First-principles data

oxygen vacancy (V_O) close to the interface between amorphous HfO2 and amorphous In2O3, at a depth of 5.0 Å in amorphous In2O3 from interface 1, 4-fold coordinated by In / HISS (remark: one site in one model; shallow levels aren't counted; the defect moves or rebonds away from this site; a lower structure may be missing) / lowest-formation-energy charge state across the whole amorphous In2O3 band gap 2 e